Computed values

When Ti (P63/mmc) is measured, the work function is 4.1 eV (approximate value, photoelectric threshold). At the WC level, the (001) surface of Ti (Fm-3m) (6.2 Å film) shows an E_vac − E_F of 3.98 eV. As measured, Nb3B2 (P4/mbm) has a work function of 3.35 eV (extrapolated to 0 K from linear high-temperature dependence). At the PBE level, the (100) facet of Nb3B2 (P4/mbm) (6.2 Å thick layer) shows an E_vac − E_F of 3.45 eV. According to r2SCAN, the (11-20) surface of Ga2CO (P3m1) (8.3 Å film) (remark: doubtful) has an E_vac − E_F of 5.18 eV. In experiments on NbN (phase not stated), the work function is 3.92 eV. At the PBE level, the (10-10) facet of anti-NiAs-type NbN (10.3 Å thick layer) shows an E_vac − E_F of 3.72 eV.